Simulation summary

Formula	Symmetry	System	Method	Remark	Result
Zr4Pd5Sb5 (zirconium palladium antimonide)	No. 82	-	anisotropic Eliashberg theory in PBEsol	-	superconducting temperature by anisotropic Eliashberg theory 0.0 K
Ca5Al2Sb6	Pbam	gap: HSE06, wavelength: 365, period: 100, width: 30, height: 200	Meep, on r2SCAN with the gap of HSE06	a lower bound	wire-grid extinction ratio at 365 nm 66.9 dB
ordered GeTe0.5Se0.5	No. 160	-	rev-vdW-DF2	-	net moment 0.00 μB per atom
MgCuZn	Imma	-	DFT-r2SCAN	-	density 5.72 g/cm³; energy above competing phases -19 meV/atom; cohesive energy 2.57 eV/atom; states at Fermi level 0.23 per eV per atom
Co4Fe8Te3Se9	No. 6	gap: HSE06, wavelength: 193, period: 100, width: 30, height: 150	Meep, on r2SCAN with the gap of HSE06	-	wire-grid extinction ratio at 193 nm 41.8 dB; wire-grid transmittance at 193 nm 29 %
CsCl-type ZrZn	-	-	DFT-r2SCAN	-	density 7.08 g/cm³; energy above competing phases -30 meV/atom; cohesive energy 3.89 eV/atom; states at Fermi level 0.16 per eV per atom
NbS4	P4/mcc	-	DFT-r2SCAN	-	calculated band gap 0.00 eV
InTe3 (indium telluride)	No. 229	(210)-oriented surface	r2SCAN+rVV10	-	work function 4.53 eV
Hf3Zr3Cu2Au	I4mm	-	DFT-r2SCAN	-	net moment 0.00 μB per atom
Ti2Nb3Co4CuGe5	No. 119	-	DFT-HSE06	-	calculated band gap 1.02 eV
Cu3Ge2Si3P6	I-43m	(110) surface	DFT-r2SCAN	-	work function 4.89 eV
LiHoMgWN4	No. 33	-	DFT-r2SCAN	-	static permittivity 11.0